Calculated properties

r²SCAN+rVV10 gives an O atom (in HOZn; bonded to H and Zn, and to Zn of the surface) of the adsorbed product of the step O-ZnMe* + H2O → O-Zn(OH)* + CH4 (earlier: ZnMe2 binds at O-H and loses Me as CH4) on hydroxylated (0001) surface of wurtzite ZnO with 5.6 bridging OH groups per nm² (surface coverage 0.92 nm⁻²) (remark: the slab has an unscreened polarization field; the product may have lower forms) a bond length O-H of 0.96 Å, a bond length O-Zn of 1.94 Å, a bond length O-Zn (to the surface) of 2.03 Å and a height above the adsorbate-free surface's top heavy atom of 0.6 Å.
r²SCAN+rVV10 gives an O atom (in C11H20O2; bonded to H and C; donating an H bond to O) of reacted 2,2,6,6-tetramethyl-3,5-heptanedione (enol) (turned into C12H23O2 (with CH3 from the slab, on Si)) on amorphous SiO₂ with surface densities of 2.1 OSi(CH3)3 and 2.1 OH per nm² (surface coverage 0.69 nm⁻²) (remark: one small patch, and a learned potential made the glass; the surface is metastable, as it has a lower form; other products may be lower) a bond length O-H of 0.98 Å, a bond length O-C of 1.36 Å, a hydrogen-bond length from H to its acceptor (donated to O) of 1.80 Å and a height above the adsorbate-free surface's top heavy atom of 1.8 Å.